Calculations on monoclinic ordered W0.25Mo0.75S0.5Te1.5 (Pm, No. 6) with r2SCAN+D3(BJ) yield a density of states within about 0.4 eV of the Fermi level of 0.301 states/eV per atom.
Calculations on Sr2Ag5Al3 (C222) with mBEEF yield a density of states within about 0.4 eV of the Fermi level of 0.320 states/eV per atom.
With r²SCAN, we obtain for orthorhombic Sc4SnS3 (Cmmm, No. 65) a density of states within about 0.4 eV of the Fermi level of 0.440 states/eV per atom.
Calculations on the neutral Sc vacancy (V_Sc) in orthorhombic ScHf2NiCu2Al3 (Amm2, No. 38) (36-atom cell) with HSE06 yield a density of states within about 0.4 eV of the Fermi level of 0.480 states/eV per atom.
With r2SCAN+SOC, we obtain for rhombohedral Mg4Ag2Cu (R-3m, No. 166) a density of states within about 0.4 eV of the Fermi level of 0.311 states/eV per atom.
Calculations on Li substituting for Al in NiAl2O4 (I41/amd) (1 in 8) with PBEsol yield a density of states within about 0.4 eV of the Fermi level of 0.315 states/eV per atom, a spin polarisation near the Fermi level of -97.53 %, a net spin moment of the cell of 10 μB and a largest spin moment on one atom of 1.713 μB.
Calculations on a neutral Zr-on-Ge antisite (Zr_Ge) (next to 6 Hf) in hexagonal HfZrCGe (P-6m2, No. 187) (32-atom cell) with PBEsol yield a density of states within about 0.4 eV of the Fermi level of 0.407 states/eV per atom.
Calculations on a neutral S vacancy (site 1 of 4) in W2MoReS8 (Imm2) (24-atom cell) with rVV10 yield a density of states within about 0.4 eV of the Fermi level of 0.209 states/eV per atom.
With vdW-DF-cx, we obtain for the neutral Ir vacancy (V_Ir) in tetragonal MgIr2O6 (P4_2/mnm, No. 136) (36-atom cell) a density of states within about 0.4 eV of the Fermi level of 0.503 states/eV per atom.
With LDA, we obtain for I replacing Te (I_Te) (6-fold site) in hexagonal Sb2Te (P-3m1, No. 164) (1 in 12) a density of states within about 0.4 eV of the Fermi level of 0.345 states/eV per atom.
Calculations on monoclinic Sc3Co2RhPt6 (C2/m, No. 12) with r²SCAN yield a density of states within about 0.4 eV of the Fermi level of 0.559 states/eV per atom, a spin polarisation near the Fermi level of -30.38 %, a highest zone-centre vibration of the computed cell of 266.9 cm⁻¹, a largest spin moment on one atom of 2.030 μB and an energy of mixing from ScRhPt2 and ScCoPt2 in the P4/mmm structure of -8.510 meV/atom.
Calculations on the neutral Mn vacancy (V_Mn) in tetragonal MnNi5P (P4/mmm, No. 123) (28-atom cell) with r²SCAN yield a density of states within about 0.4 eV of the Fermi level of 0.746 states/eV per atom, a spin polarisation near the Fermi level of -11.63 %, a net spin moment of the cell of 14.92 μB and a largest spin moment on one atom of 3.839 μB.